Calculated properties

1. CuCa$_2$Si$_3$ (Fmmm): r2SCAN unscreened plasma energy of free electrons 2.04 eV, least unscreened plasma energy over polarisations 1.60 eV, lowest plasmon 14.17 eV, sunlight absorbed by an opaque piece 58 %, daylight through a 10 nm film 27 %, width of hyperbolic range 0.00 eV
2. Ta6NbPt (Amm2): r2SCAN unscreened plasma energy of free electrons 4.86 eV, least unscreened plasma energy over polarisations 4.18 eV, lowest plasmon 22.42 eV, plasmonic quality −ε1/ε2 at 633 nm 0.42, sunlight absorbed by an opaque piece 32 %, daylight through a 10 nm film 18 %
3. Nb$_2$HfC$_3$ (Immm): r2SCAN unscreened plasma energy of free electrons 6.11 eV, least unscreened plasma energy over polarisations 5.37 eV, lowest plasmon 11.02 eV, plasmonic quality −ε1/ε2 at 633 nm 0.05, sunlight absorbed by an opaque piece 44 %, daylight through a 10 nm film 50 %
4. Sn$_3$Au$_3$K (Pmmn): r2SCAN unscreened plasma energy of free electrons 4.25 eV, least unscreened plasma energy over polarisations 3.71 eV, lowest plasmon 11.21 eV, plasmonic quality −ε1/ε2 at 633 nm 0.44, sunlight absorbed by an opaque piece 35 %, daylight through a 10 nm film 21 %
5. ordered Ba$_{0.5}$Sr$_{0.5}$Pt$_5$ (Pmmm): r2SCAN unscreened plasma energy of free electrons 4.54 eV, least unscreened plasma energy over polarisations 4.20 eV, lowest plasmon 22.60 eV, plasmonic quality −ε1/ε2 at 633 nm 0.31, sunlight absorbed by an opaque piece 34 %, daylight through a 10 nm film 20 %
6. Ga$_2$Cu$_3$Ca$_2$ (C2/m): r2SCAN unscreened plasma energy of free electrons 4.15 eV, least unscreened plasma energy over polarisations 2.59 eV, lowest plasmon 12.15 eV, plasmonic quality −ε1/ε2 at 633 nm 0.62, sunlight absorbed by an opaque piece 36 %, daylight through a 10 nm film 36 %
7. InMnSc$_2$C (P4/mmm): r2SCAN unscreened plasma energy of free electrons 3.27 eV, least unscreened plasma energy over polarisations 2.83 eV, lowest plasmon 14.15 eV, sunlight absorbed by an opaque piece 52 %, daylight through a 10 nm film 28 %, width of hyperbolic range 0.00 eV
8. Sn$_3$CuZr$_5$ (P6$_3$/mcm): r2SCAN unscreened plasma energy of free electrons 2.66 eV, least unscreened plasma energy over polarisations 1.92 eV, lowest plasmon 16.46 eV, sunlight absorbed by an opaque piece 49 %, daylight through a 10 nm film 26 %, width of hyperbolic range 0.00 eV
9. Ir$_2$Ni$_2$Y$_2$P$_3$ (I$\bar{4}$m2): r2SCAN unscreened plasma energy of free electrons 2.74 eV, least unscreened plasma energy over polarisations 1.42 eV, lowest plasmon 19.65 eV, sunlight absorbed by an opaque piece 51 %, daylight through a 10 nm film 27 %, width of hyperbolic range 0.00 eV
10. SrPd3Si2 (Imma): r2SCAN unscreened plasma energy of free electrons 3.50 eV, least unscreened plasma energy over polarisations 3.13 eV, lowest plasmon 13.94 eV, sunlight absorbed by an opaque piece 48 %, daylight through a 10 nm film 31 %, width of hyperbolic range 0.00 eV
11. AlZr$_2$Sc (I4/mmm): r2SCAN unscreened plasma energy of free electrons 3.68 eV, least unscreened plasma energy over polarisations 2.98 eV, lowest plasmon 15.57 eV, plasmonic quality −ε1/ε2 at 633 nm 0.13, sunlight absorbed by an opaque piece 39 %, daylight through a 10 nm film 20 %
12. RbMg4Mn6O15 (Im-3m): r²SCAN+U unscreened plasma energy of free electrons 2.41 eV, lowest plasmon 1.33 eV, width of clear window above plasmon 0.00 eV, sunlight absorbed by an opaque piece 76 %, daylight through a 10 nm film 90 %, mean interband ε2 from 800 to 2500 nm 3.6